Calculated properties

| Compound | Space group | Theory | Result |
|---|---|---|---|
| monoclinic Pd4TiZr2P4 | Pm | DFT (r2SCAN) | 4d-projected local density of states at the Fermi level per eV per zirconium atom 0.18; 3d-projected local density of states at the Fermi level per eV per titanium atom 0.38; 4d-projected local density of states at the Fermi level per eV per palladium atom 0.072; 3p-projected local density of states at the Fermi level per eV per phosphorus atom 0.068 |
| SrCrIn5 | P4/mmm | DFT (r2SCAN) | reflectivity for light of wavelength 450 nm 69 %; reflectivity for light of wavelength 550 nm 67 %; reflectivity for light of wavelength 633 nm 69 %; reflectivity for light of wavelength 650 nm 69 % |
| hexagonal Zn2CuRhBa4 | P-6m2 | r2SCAN+rVV10 | avg. Bader vol. (Ba) 47.0 Å³; avg. Bader vol. (Rh) 30.8 Å³; avg. Bader vol. (Cu) 25.3 Å³; avg. Bader vol. (Zn) 23.7 Å³ |
| rhombohedral Co3Mg2P | R-3m | DFT (r2SCAN) | width of the hyperbolic region 0.00 eV; ⟨ε_2^inter⟩ (800–2500 nm) 38 |
| jagüéite (Pd3Cu2Se4) | - | hybrid DFT (HSE06) | calculated band gap 0.00 eV |
| tetragonal Zn2AgY5 | I4/mcm | DFT (r2SCAN) | per-atom electron population of the occupied Y(4d) states 2.2; occupied Y 4d band center relative to the Fermi level -1.27 eV; per-atom electron population of the occupied Ag(4d) states 9.7; occupied Ag 4d band center relative to the Fermi level -5.17 eV; per-atom electron population of the occupied Zn(3d) states 9.9; occupied Zn 3d band center relative to the Fermi level -7.20 eV |
| hexagonal InAuCa | P63/mmc | DFT (r2SCAN) | N(E_F) including spin-orbit coupling 0.41 per eV per atom |
| tetragonal Bi2AuCa | P4/nmm | r2SCAN+rVV10 | interband imaginary permittivity ε″ at 3 eV 11; interband imaginary permittivity ε″ at 5 eV 5.9 |